Crystal  Symmetry  Case  Theory  Remark  Formation energy [eV per atom]
Hg5SeTe4  Imm2  -  PET-OMat-S (machine-learned potential)  -  -0.16
YSc₃Ga₃N₇  I4mm, no. 107  -  MACE-MPA-0 (machine-learned potential)  -  -1.02
ordered Ga₀.₂₅Al₀.₇₅As  Cm, no. 8  Cm order with 46% unlike pairs  DFT (r2SCAN)  doubtful: it includes the strain energy of another functional's geometry  -0.59
CsGaF₄  I-4m2, no. 119  -  DFT (PBEsol)  -  -2.69
ordered W₀.₅Mo₀.₅N  Pmm2, no. 25  -  DFT (PBEsol)  -  -0.44
WReS₂Te₂  P-6m2, no. 187  -  DFT (r2SCAN)  doubtful: it includes the strain energy of another functional's geometry  -0.25
TiTaGe2Si2  F222  -  DFT (r2SCAN)  -  -0.37
W5MoN6  P3m1  -  PET-OMAD-S (machine-learned potential)  -  -0.26